Calculated properties

r2SCAN meta-GGA gives an O atom (bonded to 4 In; 3.14 Å from the defect) at an O vacancy (charge 0; the missing O was bonded to 2 In and 1 Zn; nearest metals Zn at 1.7 Å, In at 2.1 Å, In at 2.5 Å, Zn at 2.7 Å and In at 3.0 Å) in amorphous In-Zn oxide (In:Zn = 5:1) (remark: such values missed their lab check; a learned potential made the glass; it may ionize in a larger cell) a ¹⁷O quadrupolar coupling constant C_Q of 3.54 MHz and a quadrupolar asymmetry of 0.13.